formula  space group  case  functional  remark  result
ordered Ge0.375Si0.625  Amm2  neutral Cu interstitial, in-plane biaxial strain of +1%, (100) orientation (pseudocubic {110}), 32-atom simulation cell, Ge-rich growth conditions  AM05  doubtful: it includes the strain energy of another functional's geometry  formation energy 1.29 eV
CsCl-type rhodium aluminide  -  (110) facet, t_film = 8.5 Å  PBE  -  density of states within about 0.2 eV of the Fermi level 0.422 states/eV per atom